trigonal C4 Ge2 Si5 Ta1 in P3m1 by HSEsol => density of states N(E) averaged over approximately E_F ± 0.4 eV 0.229 states/eV per atom
tetragonal At2 Cs2 K2 O1 in I4/mmm by r2SCAN+D3(BJ) => static dielectric constant 6.5
Ag4CuAu3Sb4 in I-42m by PET-MAD-S 1.6 (machine-learned potential) => formation energy from the elements 0.09 eV/atom
trigonal P2 Ru3 in P-3m1 by MS0 => cell volume per atom 13.6 Å3/atom
tetragonal Ge1 O8 Zr3 in I-42m, (110) biaxial strain, ε = +2% by DFT-PBEsol (remark: without LO-TO splitting) => maximum zone-center phonon frequency (no LO-TO splitting) 732 cm⁻¹
tetragonal zinc aluminum selenide in I-42m by PET-OMat-S+D3(BJ) (machine-learned potential) => formation energy from the elements -0.79 eV/atom
cubic Al1 F6 Fr2 Na1 in Fm-3m by LDA+SOC => lowest zone-centre optic mode frequency (negative when imaginary) 70.31 cm⁻¹
tetragonal Cu3 Hf2 Pd1 in P4mm by DFT-r2SCAN => cell volume per atom 15.4 Å3/atom
tetragonal Co1 Pt8 in I4/mmm, (001) biaxial strain, ε = +1.5% by r2SCAN+rVV10 => cell volume per atom 14.9 Å3/atom
rhombohedral ordered AlP0.6Sb0.4 in R3m, (10-10) biaxial strain, ε = -3% by r2SCAN+D3(BJ) => cell volume per atom 22.6 Å3/atom
triclinic ordered GaI0.5Cl0.5Br2 in P1 by HSE06+D3(BJ) => calculated minimum direct energy gap 3.103 eV, harmonic average of the effective mass of holes over crystal directions 0.992 m_0, G_Hill 10.24 GPa, polycrystalline Young's modulus (Hill) 26.18 GPa, Poisson's ratio (Hill) 0.278
orthorhombic Mo1 Si2 V3 in Cmmm by mBEEF (remark: doubtful: it includes the strain energy of another functional's geometry) => formation energy from the elements -0.31 eV/atom
Na2ScInI6 in R3 by WC => average electron effective mass 1.28 m_0
trigonal Al1 F6 Li1 Rb2 in P-3m1, (11-20) biaxial strain, ε = -3% by DFT-r2SCAN => lowest zone-centre optic mode frequency (negative when imaginary) 65.43 cm⁻¹
Cs3Ag3P2 in R-3m by PET-OMAD-S (machine-learned potential) (remark: without LO-TO splitting) => maximum zone-center phonon frequency (no LO-TO splitting) 307 cm⁻¹
tetragonal N3 V4 in I4/mmm by DFT-r2SCAN (remark: without LO-TO splitting) => maximum zone-center phonon frequency (no LO-TO splitting) 662 cm⁻¹